DFT results

RPBE at r2SCAN's lattice gives the beryllium–phosphorus complex (Be$_{In}$–P$_{In}$) in zinc-blende InP (F$\bar{4}$3m) (q = +1, point group Cs) (remark: further local modes may be missing; the cell may be too small) a mean distance from Be to 3 P neighbours (for the defect's Be, 64-site cell, one k-point) of 2.226 Å and a mean distance from P to 4 P neighbours (for the defect's P, 64-site cell, one k-point) of 2.277 Å.

RPBE//rev-vdW-DF2 gives Ir(cod)(Cp)* → Ir(cyclo[CH$_2$CH$_2$CHCHCH$_2$CHCHCH])(Cp)* + H* on Ir(100) (cod: 1,5-cyclooctadiene) an activation barrier from the adsorbed reactant of 0.92 eV and an energy of the transition state relative to the gas-phase reactant of 0.86 eV.

r²SCAN gives the silicon–vacancy complex (Si$_{Ga}$–V$_{Ga}$) in alpha-GaN (charge -1, C1 symmetry, local vibrational mode: the 6th highest of 6 found about its light atoms, in a phonon gap) (remark: its lab check passed, but had no case like this; the defect has a further local mode, which wasn't calculated) an isotope shift of the harmonic wavenumber (³⁰Si in place of ²⁸Si at the defect's Si) of -6.2 cm-1.

LAK on r2SCAN geometries predicts that a Ga atom (bonded to 4 O; to 5 O without the defect; 2.63 Å from the defect) at an O vacancy holding one H (charge -1; as H on metal; the missing O was bonded to 3 Ga; nearest metals Ga at 1.4 Å, Ga at 1.5 Å, Ga at 2.6 Å, Ga at 2.8 Å and Ga at 3.4 Å) in amorphous Ga2O3 (remark: such values missed their lab check; a learned potential made the glass; the structure isn't a minimum in HSE06; metals trap two of the electrons) has a quadrupole coupling C_Q of ⁷¹Ga of 46.8 MHz.

r2SCAN+rVV10 predicts that Zn_3 on Si(111):CH$_3$, one CH$_3$ per outermost Si atom (without surface reaction) (remark: this method missed its lab check; may include a change of the surface itself) has an energy of the heaped or upright form less the flat-lying form of 0.17 eV.

rev-vdW-DF2 predicts that the reaction Al(Cp)* → Al* + (Cp)* on Al/Cu-terminated θ-CuAl2(101) (remark: this method missed its lab check) has an activation barrier from the adsorbed reactant of 0.49 eV and an energy of the transition state relative to the gas-phase reactant of -1.14 eV.

ωB97M-V//ωB97X-D3(BJ) gives gaseous TeH(NiPr2) (name: (diisopropylamido)hydridotellurium) a Te 5p share of the extra electron's orbital in the fragmented anion of 96 % and a root-mean-square radius of the extra electron's orbital in the fragmented anion of 1.8 Å.

HSE predicts that polar orthorhombic (Pca21) Hf$_{0.5}$Zr$_{0.5}$O$_2$ with Tb on 18.8% of the cation sites and compensating vacancies on 4.69% of the O sites (unstressed, one Hf$_{13}$Zr$_{13}$Tb$_6$O$_{61}$ special quasi-random structure, single-domain, long axis labelled 1, positive 3 along the polarization relative to the fluorite parent phase) (remark: not checked against measurements; the polar phase is strongly distorted; a more distorted form of the stress-free polar phase is lower) has a piezoelectric constant e33 of -0.32 C/m², a piezoelectric constant e31 of -0.08 C/m², a piezoelectric constant e32 of -0.42 C/m², a piezoelectric constant e15 of 0.01 C/m² and a piezoelectric constant e24 of 0.53 C/m².